Computed values

Q: What does optB88-vdW//rev-vdW-DF2 give for the reaction Ni(CH3N(CH3)CH2C(CH3)O)* → Ni* + CH3N(CH3)CH2C(CH3)O* on Ni-terminated δ-Ni2Si(100) (axes b < a < c) (remark: the same calculation in rev-vdW-DF2 missed its lab check; no saddle, as the path falls straight to the products)?
A: The energy of the proposed path's top above the adsorbed reactant is 0.35 eV.